Calculated properties

Formula; System; Theory; Remark; Result
clean β-Si₃N₄(0001) surface; "surface N atom (bonded to 2 Si, and to Si of the adsorbate; 0.2 Å below the adsorbate-free surface's top heavy atom) beside reacted SiH2I2 (split into H2ISi (on N and Si) and I (on Si)), θ = 0.67 nm⁻²"; PBEsol ΔSCF on r2SCAN+rVV10 geometries; "its lab check passed, but had no case like this; the surface is metastable, as it has a lower form; other products may be lower"; "BE(N 1s) relative to E_vac of the surface prior to adsorption (single-line experimental calibration) 403.59 eV; N 1s binding energy shift relative to the substrate peak 0.78 eV"
bare AlN (101̄0) substrate; "surface N atom (bonded to 4 Al; 0.1 Å below the adsorbate-free surface's top heavy atom; one of 2 alike) beside reacted hexafluorobutadiene (split into 3 × F (on Al) and C4F3 (on Al and N)), θ = 1.08 nm⁻²"; HSE06 ΔSCF on r2SCAN+rVV10 geometries; "its lab check passed, but had no case like this; other products may be lower"; "BE(N 1s) relative to E_vac of the surface prior to adsorption (single-line experimental calibration) 400.76 eV; N 1s binding energy shift relative to the substrate peak -0.37 eV"
amorphous HfO₂ surface with F at an areal density of 6.7 atoms/nm²; N atom (bonded to 3 Si, and to Hf of the surface) of intact adsorbed trisilylamine, θ = 0.84 nm⁻²; HSE06 ΔSCF on r2SCAN+rVV10 geometries; "its lab check passed, but had no case like this; one small patch, and a learned potential made the glass; the surface is metastable, as it has a lower form"; BE(N 1s) relative to E_vac of the surface prior to adsorption (single-line experimental calibration) 404.60 eV
bare GaN (101̄0) substrate; "surface N atom (bonded to 3 Ga, and to Si of the adsorbate; 0.1 Å above the adsorbate-free surface's top heavy atom) beside reacted SiH3(NiPr2) (split into C6H16NSi (on Ga and N) and H (on Ga)), θ = 1.01 nm⁻²"; PBEsol ΔSCF on r2SCAN+rVV10 geometries; "its lab check passed, but had no case like this; other products may be lower"; "BE(N 1s) relative to E_vac of the surface prior to adsorption (single-line experimental calibration) 402.57 eV; N 1s binding energy shift relative to the substrate peak 0.49 eV"